DFT results

Formula; Method; Remark; Thermodynamic threshold energy at 0 K [eV]
gas-phase dissociative ionization e⁻ + TeMe2 → TeMe⁺ + CH3 + 2 e⁻; PBE0-D3(BJ)//ωB97X-D3(BJ); not checked against measurements; 10.52
gas-phase dissociative ionization e⁻ + SiF(NMe2)2 → Si(NMe2)2 + F⁺ + 2 e⁻; ωB97M-V//ωB97X-D3(BJ); not checked against measurements; 21.96
the gas-phase dissociative ionization e⁻ + Fe(CO)(NO) → Fe(NO) + CO⁺ + 2 e⁻; B2GP-PLYP-D3(BJ)//ωB97X-D3(BJ); "not checked against measurements; a ground state's spin is unsure"; 15.22
Cl⁻ production by DEA to gas-phase GeF2Cl with GeF2 as the neutral fragment; r2SCAN-D4//ωB97X-D3(BJ); not checked against measurements; -1.71
the gas-phase dissociative electron attachment e⁻ + Ti(NH2)2(NMe2) → Ti(NH2)(NMe2) + NH2⁻; B2GP-PLYP-D3(BJ)//ωB97X-D3(BJ); "not checked against measurements; a structure keeps a stray imaginary mode"; 3.47
gas-phase dissociative electron attachment e⁻ + ZrCl2(OEt) → ZrCl2 + OEt⁻; PBE0-D3(BJ)//ωB97X-D3(BJ); not checked against measurements; 3.62
GaO⁺ formation from gas-phase GaOI (e⁻ + GaOI → GaO⁺ + I + 2e⁻); CCSD(T)//ωB97X-D3(BJ); not checked against measurements; 12.61
gas-phase dissociative electron attachment e⁻ + TiMeF3 → TiMeF2 + F⁻; PBE0-D3(BJ)//ωB97X-D3(BJ); not checked against measurements; 2.68
F⁻ production by DEA to gas-phase SiFCl2Br with SiCl2Br as the neutral fragment; r2SCAN-D4//ωB97X-D3(BJ); not checked against measurements; 3.07
ScCl2(OH2)⁺ formation from gas-phase ScCl3(OH2) (e⁻ + ScCl3(OH2) → ScCl2(OH2)⁺ + Cl + 2e⁻); CCSD(T)//ωB97X-D3(BJ); not checked against measurements; 11.58
F-loss channel forming CBrI2⁻ in DEA to gaseous CFBrI2; CCSD(T)//ωB97X-D3(BJ); not checked against measurements; 1.80
gas-phase reaction e + GaHI2 → GaHI + I⁺ + 2e; ωB97M-V//ωB97X-D3(BJ); not checked against measurements; 13.26